DFT results

SrCuNiF6 [C2], (100) surface, 5.4 Å film by HLE16 -> net spin moment 0.3 μ_B/atom
LaScAl2O6 [Imm2], (100) surface, 10.6 Å film by LDA (remark: doubtful: the cells may differ in a second way, such as a distortion that only some of them made, so their differences needn't come from the stated change) -> ionisation energy 5.9 eV
monoclinic Ge2Sb4STe7 [No. 8], H_i^{0}, 42-atom host supercell, chemical potentials taken from the elemental phases by HSE06 (remark: doubtful: it includes the strain energy of another functional's geometry) -> defect formation energy 0.3 eV
hexagonal La2Ni2AsP [No. 187], (11-20) facet, film 8.1 angstroms in thickness by vdW-DF-C09 (remark: doubtful: it includes the strain energy of another functional's geometry) -> surface formation energy 1.7 J m-2